DFT results

## CuAgAl2 [Cmcm, #63]
r2SCAN results
volume per atom: 14.9 Å^3/atom

## La3GaCrS7 [P63, #173]
r2SCAN results
avg. Bader charge (La): 1.95 e
avg. Bader charge (Ga): 1.31 e
avg. Bader charge (Cr): 1.19 e
avg. Bader charge (S): -1.19 e

## BaSnI4 [C2/m]
r²SCAN+rVV10 results
shortest Sn–I bond length: 3.17 Å
shortest Ba–I bond length: 3.40 Å

## Ca2ZnSb2 [P21/c, #14]
r²SCAN+rVV10 shifted to the HSE06 gap results
principal index of refraction at λ = 589 nm with vibration direction 39° from c: 4.20
RI at 589 nm (vibration direction 39° from a): 4.52
n (E ∥ b, λ = 589 nm): 4.68

## Na2MnNpCl8 [P2/m]
r²SCAN+U+rVV10 results
hole effective mass along b: 1.2 m_0
m*_h (∥ [101]): 1.4 m_0

## NaTl2UI8 [P2/m, #10]
r²SCAN+U results
volume per atom: 47.0 Å^3/atom

## Mg3Zn8Ga [R3m, #160]
r2SCAN results
remark: metallic, and in good metals electrons carry most of the heat
K/μ: 3.34
v_l: 4.21 km s⁻¹
sound velocity v_T (shear mode): 1.95 km s⁻¹
mean sound velocity v_m: 2.19 km s⁻¹
θ_D: 259 K
minimum phonon thermal conductivity: 0.71 W/(m·K)

## TaPtB [Cmcm]
r2SCAN results
DOS at the Fermi level (SOC included): 0.30 per eV per atom
SOC-corrected cohesive energy: 7.06 eV atom⁻¹